- GaZr4N3 (space group P63/mmc), compare: mixture: DFT-PBEsol GGA-PBEsol bandgap Eg 0.00 eV
- WBe₁₂ (3 1 0) surface (space group I4/mmm): DFT-r2SCAN specific surface energy 2.54 J m-2
- SrRhBi (space group P2₁/c): DFT-r2SCAN √⟨v_F²⟩ 3.88 10⁵ m/s, ωp,a 2.27 eV, plasma frequency along the b axis 1.95 eV, plasma frequency along the c axis 1.83 eV
- Mn₂CoGa (0 1 0) surface (space group Imm2): DFT-r2SCAN E_vac − EF 4.56 eV
- ordered inverse spinel Zn₂SnO₄ (space group P4₁22): the study of doping limits (r2SCAN+rVV10, against HSE06's band edges) p-type Fermi-level pinning energy above the valence-band maximum 1.53 eV, upper limit of the Fermi level under n-type doping, measured down from the CBM -0.639 eV
- ordered In₀.₁₂₅Ga₀.₈₇₅Sb (space group F4̄3m): DFT-r2SCAN bulk modulus K 52 GPa
- SrGa₄O₇ (space group C2/c): DFT-HSE06 calculated E_gap 4.34 eV
- MgHf(SO₄)₃ (112̄0) surface (space group R3c): DFT-r2SCAN valence band maximum below the vacuum level 7.85 eV